When the Y(Al)-N(i) complex in wurtzite aluminum nitride (space group P63mc) (charge +2, spin 1/2, about C1 symmetry, nucleus: N with 1 N at 1.19 Å, 2 Al at 1.96 to 2.00 Å and 1 Y at 2.42 Å, part of the defect, 1.19 Å from the atom with the most spin) is calculated with HSE, the principal component of A(¹⁴N) with the smallest absolute value is -14.4 MHz, the ¹⁴N HFC principal value Aii (second largest in magnitude) is -16.0 MHz, the largest-magnitude principal value of the ¹⁴N hyperfine tensor is 35.9 MHz and the core-polarization contribution to the ¹⁴N isotropic hyperfine coupling constant is -15.8 MHz.
When the point defect N(B) in c-boron nitride (charge +1, spin 1/2, about C3v symmetry, nucleus: N with 3 N at 1.46 Å, part of the defect, 2.03 Å from the atom with the most spin) is calculated with HSE, the principal component of A(¹⁴N) with the smallest absolute value is 110 MHz, the ¹⁴N HFC principal value Aii (second largest in magnitude) is 110 MHz, the largest-magnitude principal value of the ¹⁴N hyperfine tensor is 167 MHz and the core-polarization contribution to the ¹⁴N isotropic hyperfine coupling constant is -18.0 MHz.
When the Bi(Si)-N(i) complex in diamond cubic silicon (space group Fd-3m) (charge +1, spin 1/2, about Cs symmetry, nucleus: N with 3 Si at 1.73 to 1.76 Å, part of the defect, 1.73 Å from the atom with the most spin) is calculated with HSE (remark: sensitive to the k-mesh; rough, as it's sensitive to the k-mesh), the principal component of A(¹⁴N) with the smallest absolute value is 8.00 MHz, the ¹⁴N HFC principal value Aii (second largest in magnitude) is 8.17 MHz, the largest-magnitude principal value of the ¹⁴N hyperfine tensor is 12.5 MHz and the core-polarization contribution to the ¹⁴N isotropic hyperfine coupling constant is -0.98 MHz.
We ran HSE on the Sn(Ga)-Vac(Ga) complex in wurtzite gallium nitride (space group P63mc) (charge 0, spin 1, about Cs symmetry, nucleus: N with 3 Ga at 1.87 to 1.88 Å, 3.51 Å from the atom with the most spin) and found that its principal component of A(¹⁴N) with the smallest absolute value is 2.11 MHz, its ¹⁴N HFC principal value Aii (second largest in magnitude) is 2.33 MHz, its largest-magnitude principal value of the ¹⁴N hyperfine tensor is 5.95 MHz and its core-polarization contribution to the ¹⁴N isotropic hyperfine coupling constant is -1.27 MHz.
When the Al(C)-N(C) complex in cubic diamond (carbon) (charge -1, spin 1/2, about Cs symmetry, nucleus: N with 2 C at 1.41 Å and 1 Al at 1.71 Å, part of the defect, 1.99 Å from the atom with the most spin) is calculated with HSE, the principal component of A(¹⁴N) with the smallest absolute value is 103 MHz, the ¹⁴N HFC principal value Aii (second largest in magnitude) is 103 MHz, the largest-magnitude principal value of the ¹⁴N hyperfine tensor is 137 MHz and the core-polarization contribution to the ¹⁴N isotropic hyperfine coupling constant is -9.64 MHz.
We ran HSE on the N(O)-Si(Hf) complex in ordered Hf0.5Zr0.5O2 (space group Pc) (polar orthorhombic phase, Hf and Zr in alternate (001) planes, charge +2, spin 1/2, on the O site with 2 Hf and 2 Zr at a mean 2.19 Å, about C1 symmetry, nucleus: N with 1 O at 1.36 Å, 1 Si at 1.81 Å and 1 Zr at 2.39 Å, part of the defect and with the most spin) and found that its principal component of A(¹⁴N) with the smallest absolute value is -0.93 MHz, its ¹⁴N HFC principal value Aii (second largest in magnitude) is -3.24 MHz, its largest-magnitude principal value of the ¹⁴N hyperfine tensor is 113 MHz and its core-polarization contribution to the ¹⁴N isotropic hyperfine coupling constant is -38.3 MHz.
When the C(Si)-Hf(Si) complex in beta-silicon nitride (charge +1, spin 1/2, about C1 symmetry, nucleus: N with 2 Si at 1.73 Å, with the most spin) is calculated with HSE, the principal component of A(¹⁴N) with the smallest absolute value is -11.8 MHz, the ¹⁴N HFC principal value Aii (second largest in magnitude) is -12.5 MHz, the largest-magnitude principal value of the ¹⁴N hyperfine tensor is 97.1 MHz and the core-polarization contribution to the ¹⁴N isotropic hyperfine coupling constant is -36.1 MHz.